Simulation summary

- MgCo3SiB in P-62m, no spin: r2SCAN shear modulus 122 GPa, Young's modulus 307 GPa
- LiNO2 in No. 44: r2SCAN shear modulus 21.1 GPa, Young's modulus 54.3 GPa
- BaTeF6 in No. 6: r2SCAN shear modulus 10.6 GPa, Young's modulus 29 GPa
- SrZnO2 in No. 152: r2SCAN shear modulus 33 GPa, Young's modulus 89 GPa
- double perovskite Ba2MgMoO6: r²SCAN+U shear modulus 82 GPa, Young's modulus 204 GPa
- Nd2Hf2O7 in Fd-3m: r2SCAN shear modulus 100 GPa, Young's modulus 254 GPa
- B3 ZnO: r2SCAN shear modulus 41 GPa, Young's modulus 113 GPa; vs measured: ZnO (P63mc): Young's modulus 125 GPa (ceramic, approximate, extrapolated to zero porosity, ultrasonic velocity); ZnO (wurtzite, P63mc): shear modulus 45 GPa
- KNaRh2O4 in No. 10: r2SCAN shear modulus 72 GPa, Young's modulus 182 GPa
- Sb2O3 in P42/nmc: r²SCAN+rVV10 shear modulus 39.9 GPa, Young's modulus 85.6 GPa
- LiLuF4 in I41/a: r2SCAN shear modulus 36 GPa, Young's modulus 95 GPa
- Mo2NiB2 in No. 71: r2SCAN shear modulus 195.4 GPa, Young's modulus 486 GPa
- TiRe2Al in Fm-3m: r2SCAN shear modulus 61.2 GPa, Young's modulus 169 GPa
- SrTm2UO7 in No. 63: r2SCAN shear modulus 70.5 GPa, Young's modulus 180 GPa
- Heusler YPd2Pb: r2SCAN shear modulus 24 GPa, Young's modulus 66 GPa
- Cs2AgAlAs2 in No. 72: r²SCAN+rVV10 shear modulus 15.6 GPa, Young's modulus 39 GPa
- m-ZrO2: r2SCAN shear modulus 92 GPa, Young's modulus 237 GPa; vs measured: shear modulus 96.3 GPa (monoclinic, polycrystal, 298 K), Young's modulus 241 GPa (monoclinic)
- ErMoC2 in No. 62: r2SCAN shear modulus 117 GPa, Young's modulus 296 GPa
- NaLi2NbS4 in No. 121: r2SCAN shear modulus 8.9 GPa, Young's modulus 24.1 GPa
- ordered Cs0.5Rb0.5N3 in No. 83: r2SCAN shear modulus 7 GPa, Young's modulus 18 GPa
- RbBrF2 in No. 166: r²SCAN+rVV10 shear modulus 11 GPa, Young's modulus 29 GPa
- SbOF in P21: r²SCAN+rVV10 shear modulus 17.2 GPa, Young's modulus 41.7 GPa
- BeNiF6 in No. 148: r²SCAN+U shear modulus 62 GPa, Young's modulus 147 GPa
- half-Heusler LiMgBi in F-43m: r2SCAN shear modulus 25.9 GPa, Young's modulus 61.9 GPa
- SrPtO3 in No. 63: r2SCAN shear modulus 77.1 GPa, Young's modulus 200 GPa
- Tl4SiS4 in P21/c: r²SCAN+rVV10 shear modulus 10.3 GPa, Young's modulus 27 GPa
- MgHfN2 in No. 166: r2SCAN shear modulus 143.9 GPa, Young's modulus 347 GPa
- Cs2S2 in No. 55: r²SCAN+rVV10 shear modulus 8.5 GPa, Young's modulus 22 GPa
- SrZrV2O8 in No. 82: r2SCAN shear modulus 57 GPa, Young's modulus 151 GPa
- IrSi2As3 in P21/m: r2SCAN shear modulus 66 GPa, Young's modulus 166 GPa
- Na2BaHgSb2 in No. 156: r2SCAN shear modulus 17.7 GPa, Young's modulus 44.8 GPa
- NbNi4Ga3 in No. 229: r2SCAN shear modulus 52 GPa, Young's modulus 143 GPa
- CdTiO3 in No. 161: r2SCAN shear modulus 67 GPa, Young's modulus 176 GPa; vs measured: CdTiO3 (perovskite, Pnma): shear modulus 98 GPa (isotropic aggregate value)